Calculated properties

Task: estimate the harmonic transition-state theory on rev-vdW-DF2 result for the reaction AlH(CH3)2* → Al(CH3)2* + H* on Al-terminated Al3Ti(110) precovered with 6.4 I per nm² (1.4 nm² cell) (remark: this method missed its lab check on clean surfaces' barriers; the surface itself rearranges; the layer rearranges into a lower form than its reference; an adsorbed state may be short-lived; the layer has a lower arrangement that the search missed; the barrier may be far too high, as the path may not begin at the reactant's lowest pose; counts from the reactant's rearranged layer; the top may be too high, as its layer is in a higher form than the reactant's).
Answer: log10 of the forward rate constant in s⁻¹ at 200 °C 9.0, log10 of the forward rate constant in s⁻¹ at 300 °C 9.6 and log10 of the forward rate constant in s⁻¹ at 400 °C 10.0

Q: What does r2SCAN with semicore states give for an O atom (bonded to 3 Ga at 1.83 to 1.94 Å) in amorphous In-Ga oxide (In:Ga = 1:2) (defect-free, quenched sample 6) (remark: such values missed their lab check; a learned potential made the glass)?
A: The electric quadrupole coupling constant C_Q of the O-17 nucleus is 6.43 MHz.

Q: What does BEEF-vdW on rev-vdW-DF2 geometries give for an ordered monolayer of the aminosilane C11H19NSi (O-H* + R-SiMe2(NMe2) → O-SiMe2R* + HNMe2, R = benzyl) on 4H-SiC(0001):OH, with a 1:1 ratio of OH to top-layer Si atoms (remark: this kind of calculation missed its lab check; on the hexagonally stacked one of this polytype's two terraces)?
A: The most stable coverage by energy per molecule (among 2.04, 2.44 and 3.05) is 2.04 molecules/nm².

Q: What does r2SCAN give for an In atom (bonded to 5 O; 3.41 Å from the defect) at an O vacancy holding one H (charge +1; as H on metal; the missing O was bonded to 2 In and 2 Ga; nearest metals Ga at 1.9 Å, Ga at 2.4 Å, In at 2.4 Å, In at 2.8 Å and In at 3.4 Å) in a-InGaZnO (In:Ga:Zn = 2:3:1) (remark: not checked against measurements; a learned potential made the glass; without the cell's charged background, about 0.2 eV higher per unit of positive charge; with the core hole its sign may differ)?
A: The initial-state contribution to the In 1s binding energy shift from the average over In atoms in the defect-free film is -0.34 eV and the ΔEB(In 1s, initial state) with respect to the same site in the defect-free cell is -0.01 eV.

Task: estimate the PBEsol on rescaled r2SCAN geometries result for C bound to the N vacancy in V2N (vanadium nitride) (P-31m) (most stable of the inequivalent N sites, C next to 6 V, N vacancy formation counted, C source CH4 → H2, removed N referenced to pure N) (remark: not checked against measurements).
Answer: dissolution energy neglecting zero-point vibrations 2.90 eV and dissolution energy with r2SCAN zero-point correction 2.37 eV

Task: estimate the PBEsol with a finer k-mesh on r2SCAN+rVV10 geometries result for a metal-ferroelectric-metal stack of (001)-oriented Pca2_1 Hf0.5Zr0.5O2 and Si-terminated CoSi2(001) at zero bias (8 cation planes thick, ordered alloy, fluorite-type CoSi2 strained to fit the film, abrupt single-domain model, polarization counted from cubic fluorite, with 1/2 H added for each outermost cation at its top interface, at the bottom electrode) (remark: the same calculation in r2SCAN+rVV10 missed its lab check; the electrode is strained by up to 5.1%; includes any change in the interface's bonding).
Answer: change in electron Schottky barrier height on polarization reversal (P away from minus toward the electrode) -0.08 eV

Q: What does r2SCAN+rVV10 on rescaled r2SCAN geometries give for O bound to the Hf vacancy in HfB2 (hafnium boride) (P6/mmm) (Hf vacancy creation plus O insertion beside 1 B, chemical potentials set by O2 gas and pure hafnium) (remark: not checked against measurements)?
A: The dissolution energy neglecting zero-point vibrations is 4.86 eV and the dissolution energy with r2SCAN zero-point correction is 4.90 eV.

Task: estimate the HSE06 on r2SCAN+rVV10 geometries result for antipolar Pbca-Hf0.5Zr0.5O2 with 6.25% of the host cations replaced by magnesium and 12.5% by niobium (fully relaxed, single Hf13Zr13Nb4Mg2O64 SQS) (remark: not checked against measurements).
Answer: energy relative to the polar orthorhombic Pca2_1 phase -3.9 meV per formula unit

Q: What does HSE06 give for Tc on the In site in cubic InP (F-43m) (most stable geometry for each charge state)?
A: The relaxation volume ΔV_rel of the 0 charge state is -15.6 Å3, the rate of change of formation energy with (001) in-plane biaxial tensile strain at charge 0 is 63 meV/% and the strain derivative of the defect formation energy under uniaxial tension along [110], charge state 0 is 31 meV/%.

Task: estimate the ωB97X-D3(BJ) result for the gas-phase insertion transition state [SiH3N(CH3)2···SiHCl]‡ leading to CH3N(CH3)SiH2SiH2Cl (reaction path with spin multiplicity 1).
Answer: modulus of the imaginary frequency ω‡ 311 cm^-1 and sum of Hirshfeld charges on the atoms of the first reactant 0.13 e

Q: What does HSE06 give for a pair made of an O-site vacancy and Li on the Ga site in beta-Ga2O3 (charge +1, spin 1/2, on the Ga site with 4 O at a mean 1.84 Å and the O site with 3 Ga at a mean 1.91 Å, about C1 symmetry, nucleus: Ga with 4 O at 1.83 to 1.89 Å, 1.89 Å from the atom with the most spin) (remark: the sign means little, as η is near 1)?
A: The ⁶⁹Ga quadrupole coupling constant is -24.0 MHz and the ηQ is 0.98.

Q: What does LAK on r2SCAN geometries give for an O atom (neighbours Ga at 1.82 Å (which has 4 O), Zn at 1.95 Å (3 O), Ga at 2.07 Å (6 O); 2.59 Å from the defect) at interstitial H (charge -1; as H on metal; nearest metals Ga at 1.6 Å, Zn at 2.2 Å, Zn at 2.6 Å, Ga at 3.1 Å and Ga at 3.2 Å) in a-InGaZnO (In:Ga:Zn = 1:2:1) (remark: such values missed their lab check; a learned potential made the glass; usually not the lowest form at this charge; includes a lasting rearrangement of the glass)?
A: The electric quadrupole coupling constant C_Q of the O-17 nucleus is 5.10 MHz and the asymmetry parameter η of the electric field gradient tensor is 0.69.

Q: What does G0W0@ωB97X-D3(BJ)//ωB97X-D3(BJ) give for gaseous SiMe(OMe)3 (name: trimethoxy(methyl)silane)?
A: The negative of the energy of occupied level 1 relative to vacuum, counted from the highest, degenerate levels grouped is 10.7 eV, the negative of the energy of occupied level 2 relative to vacuum, counted from the highest, degenerate levels grouped is 10.9 eV, the negative of the energy of occupied level 3 relative to vacuum, counted from the highest, degenerate levels grouped is 11.5 eV, the negative of the energy of occupied level 4 relative to vacuum, counted from the highest, degenerate levels grouped is 11.7 eV, the negative of the energy of occupied level 5 relative to vacuum, counted from the highest, degenerate levels grouped is 12.3 eV and the negative of the energy of occupied level 6 relative to vacuum, counted from the highest, degenerate levels grouped is 13.0 eV.

Task: estimate the transition-state theory on RPBE-D3(0) on r2SCAN+rVV10 geometries result for one F atom on free-standing graphene with a single C vacancy whose 3 rim atoms are replaced by N (remark: not checked against measurements; the atom probably desorbs more easily than it passes; rough, by a factor of ten or more; no tunnelling).
Answer: common logarithm of the rate per second of passage over the barrier through the sheet, from where it lands, at 25 °C -56.5 and common logarithm of the rate per second of passage over the barrier through the sheet, from where it lands, at 400 °C -18.0

Task: estimate the RPBE//rev-vdW-DF2 result for the reaction Ti(N(CH3)2)(NH3)(Cp)* → Ti(N(CH3)2)(Cp)* + NH3* on N/Ti-terminated TiN(100) (remark: this method puts whole depositions too far uphill).
Answer: reaction energy at infinite separation of the adsorbed species -0.55 eV

Q: What does DD-r2SCAN give for W on the Ga site in zinc-blende GaAs (F-43m) (net magnetization 2 μB (q = +1), 1 μB (q = 0)) (remark: the spin is unsure; such values missed their lab check)?
A: The vertical photoluminescence energy for electron capture at charge +1 is 0.31 eV, the vertical absorption energy for exciting an electron from the defect at charge 0 to the conduction band is 0.45 eV, the vertical optical emission energy, defect to valence band, charge 0 before capture is 0.90 eV and the Franck-Condon photoionization energy for hole release from charge +1 is 1.04 eV.